Cl2 Hf4 P2 S3 Se1, atomically thin sheet / PBEsol / enthalpy of mixing from the two-dimensional end members Hf$_2$PS$_2$Cl and Hf$_2$PSe$_2$Cl of the same structure type: 3.800 meV per atom